RPBE//rev-vdW-DF2 predicts that the reaction Ir(acac)* + O* → Ir(CH3C(O)CHC(CH2)O)* + OH* on Ir(100) (acac: acetylacetonate) (remark: this method puts whole depositions too far uphill) has a ΔE$_{rxn}$ (species adsorbed separately) of -0.47 eV.